Computed values

We ran PBE0-D3(BJ)//ωB97X-D3(BJ) on the electron-attachment-induced fragmentation of vapor-phase SOF into SF⁻ and neutral O (remark: not checked against measurements) and found that its thermodynamic threshold (T = 0 K) is 3.26 eV.

When the gas-phase dissociative ionization e⁻ + TiCl2(NH2)2 → TiCl(NH2)2 + Cl⁺ + 2 e⁻ is calculated with B2GP-PLYP-D3(BJ)//ωB97X-D3(BJ) (remark: not checked against measurements), the thermodynamic threshold (T = 0 K) is 17.25 eV.

When the fragmentation of an isolated Se(SH)2 molecule into Se(SH)⁻ and SH upon electron attachment is calculated with r2SCAN-D4//ωB97X-D3(BJ) (remark: not checked against measurements), the thermodynamic threshold (T = 0 K) is 0.28 eV.

We ran CCSD(T)//ωB97X-D3(BJ) on the gas-phase dissociative electron attachment e⁻ + PMe2(SMe) → PMe2 + SMe⁻ (remark: not checked against measurements) and found that its thermodynamic threshold (T = 0 K) is 1.05 eV.

We ran ωB97M-V//ωB97X-D3(BJ) on the gas-phase dissociative ionization e⁻ + InMe2(CF3) → InMe(CF3)⁺ + CH3 + 2 e⁻ (remark: not checked against measurements) and found that its thermodynamic threshold (T = 0 K) is 9.54 eV.

We ran r2SCAN-D4//ωB97X-D3(BJ) on the electron-attachment-induced fragmentation of vapor-phase CF3SO3H into CF3SO3⁻ and neutral H (parent molecule: trifluoromethanesulfonic acid) (remark: not checked against measurements) and found that its thermodynamic threshold (T = 0 K) is -0.62 eV.

When electron-impact production of H⁺ from gaseous PtH with neutral Pt and 2 free electrons in the final state is calculated with r2SCAN-D4//ωB97X-D3(BJ) (remark: not checked against measurements; a ground state's spin is unsure), the thermodynamic threshold (T = 0 K) is 17.14 eV.

We ran PBE0-D3(BJ)//ωB97X-D3(BJ) on the gas-phase dissociative electron attachment e⁻ + POF3 → PF3 + O⁻ (remark: not checked against measurements) and found that its thermodynamic threshold (T = 0 K) is 4.11 eV.

When the gas-phase dissociative electron attachment e⁻ + MoMe(CO) → Mo(CO) + CH3⁻ is calculated with r2SCAN-D4//ωB97X-D3(BJ) (remark: not checked against measurements), the thermodynamic threshold (T = 0 K) is 2.54 eV.

We ran ωB97M-V//ωB97X-D3(BJ) on the gas-phase ion-pair formation e⁻ + RhCp(CO)(py) → Rh(CO)(py)⁺ + Cp⁻ + e⁻ (py: pyridine) (remark: not checked against measurements; a ground state's spin is unsure) and found that its thermodynamic threshold (T = 0 K) is 7.60 eV.

We ran ωB97M-V//ωB97X-D3(BJ) on the electron-attachment-induced fragmentation of vapor-phase CF3OCHF2 into CF3OCF2⁻ and neutral H (parent molecule: difluoromethyl trifluoromethyl ether) (remark: not checked against measurements) and found that its thermodynamic threshold (T = 0 K) is 2.15 eV.

We ran PBE0-D3(BJ)//ωB97X-D3(BJ) on the gas-phase dissociative ionization e⁻ + tBuCHO → tBu + HCO⁺ + 2 e⁻ (parent molecule: 2,2-dimethylpropanal) and found that its thermodynamic threshold (T = 0 K) is 11.66 eV.